With a collision-limit estimate on r2SCAN-D4//PBE0-D3(BJ), we obtain for the gas-phase reaction MgCpMe → MgCp + Me (remark: not checked against measurements) a common logarithm of an upper bound on the high-pressure-limit rate constant in s⁻¹ at 200 °C of -9.5, a common logarithm of an upper bound on the high-pressure-limit rate constant in s⁻¹ at 300 °C of -4.7 and a common logarithm of an upper bound on the high-pressure-limit rate constant in s⁻¹ at 400 °C of -1.3.

Calculations on the gas-phase reaction MoCl3(OiPr)2 → MoCl3(OiPr) + OiPr with a collision-limit estimate on CCSD(T)//PBE0-D3(BJ) (remark: not checked against measurements) yield a common logarithm of an upper bound on the high-pressure-limit rate constant in s⁻¹ at 200 °C of -10.7, a common logarithm of an upper bound on the high-pressure-limit rate constant in s⁻¹ at 300 °C of -5.3 and a common logarithm of an upper bound on the high-pressure-limit rate constant in s⁻¹ at 400 °C of -1.4.